With rev-vdW-DF2, we obtain for HI adsorbed on the Al-terminated NiAl(100) surface (remark: this method missed its lab check on binding energies; some starts fell apart, so it may be short-lived) a harmonic free energy of adsorption at 10 Pa (200 °C) of 0.70 eV, a harmonic free energy of adsorption at 10 Pa (300 °C) of 0.90 eV and a harmonic free energy of adsorption at 10 Pa (400 °C) of 1.10 eV. Calculations on HfCpCl3 adsorbed on Si-terminated HfSi(210) (axes b < c < a) with rev-vdW-DF2 (remark: this method missed its lab check on binding energies) yield a harmonic free energy of adsorption at 10 Pa (200 °C) of -0.85 eV, a harmonic free energy of adsorption at 10 Pa (300 °C) of -0.55 eV and a harmonic free energy of adsorption at 10 Pa (400 °C) of -0.25 eV. Calculations on CH3CH(CH3)NH2 adsorbed on Co/Si-terminated CoSi2(110) with RPBE//rev-vdW-DF2 (remark: the same calculation in rev-vdW-DF2 missed its lab check on binding energies) yield a harmonic free energy of adsorption at 10 Pa (200 °C) of 0.76 eV, a harmonic free energy of adsorption at 10 Pa (300 °C) of 1.01 eV and a harmonic free energy of adsorption at 10 Pa (400 °C) of 1.27 eV. Calculations on Ti(N(CH3)2)2Cl2 adsorbed on Si/Ti-terminated C54-TiSi2(131) (axes a < b < c) with r2SCAN+rVV10//rev-vdW-DF2 (remark: the same calculation in rev-vdW-DF2 missed its lab check on binding energies) yield a harmonic free energy of adsorption at 10 Pa (200 °C) of -1.82 eV, a harmonic free energy of adsorption at 10 Pa (300 °C) of -1.46 eV and a harmonic free energy of adsorption at 10 Pa (400 °C) of -1.11 eV.